[r2SCAN+U+rVV10] Ca2MnI6 (calcium manganese iodide) (R-3): me* in the ab plane = 1.1 m0
[r²SCAN] Sr2PdAlO6 (I4/m): principal component of the electric field gradient at the strontium site = -1.70 ×10²¹ V/m², EFG asymmetry (Sr) = 0.00, magnitude of CQ(Sr) = 12.5 MHz, highest NQR transition frequency for Sr = 2.09 MHz, principal component of the electric field gradient at the aluminum site = 0.36 ×10²¹ V/m², EFG asymmetry (Al) = 0.00
[r2SCAN+rVV10] Ba5GeSb2 (Pnma): mean Bader effective charge QB of Ba = 1.17 e, mean Bader effective charge QB of Ge = -2.05 e, mean Bader effective charge QB of Sb = -1.91 e
[r²SCAN] MgRh6Ge3P (P-6m2): mean Bader effective charge QB of Mg = 1.65 e, mean Bader effective charge QB of Rh = -0.38 e, mean Bader effective charge QB of Ge = 0.22 e, mean Bader effective charge QB of P = -0.04 e
[r²SCAN] La2Pt3AuSi4 (P-4m2): number of electrons in occupied 5d states per La atom = 2.3, mean energy of the filled lanthanum 5d states measured from the Fermi level = -2.88 eV, number of electrons in occupied 4f states per La atom = 0.2, mean energy of the filled lanthanum 4f states measured from the Fermi level = -2.25 eV, number of electrons in occupied 5d states per Pt atom = 8.9, mean energy of the filled platinum 5d states measured from the Fermi level = -4.20 eV
[HSE06] NpO2I (P21/m): calculated smallest valence-to-conduction band separation at the same k-point = 1.29 eV
[r2SCAN+rVV10] Fr3Sb2Br9 (P-3m1): principal component of the electric field gradient at the antimony site = -4.12 ×10²¹ V/m², EFG asymmetry (Sb) = 0.00, magnitude of CQ(Sb) = 54.0 MHz, highest NQR transition frequency for Sb = 16.2 MHz
[r2SCAN+rVV10] Cs2FeCrS4 (Fddd): number of electrons in occupied 5p states per Cs atom = 6.0, DOS-weighted average of E − E_VBM over occupied Cs 5p states = -8.51 eV, number of electrons in occupied 3d states per Fe atom = 6.3, DOS-weighted average of E − E_VBM over occupied Fe 3d states = -3.36 eV, number of electrons in occupied 3d states per Cr atom = 4.9, DOS-weighted average of E − E_VBM over occupied Cr 3d states = -2.63 eV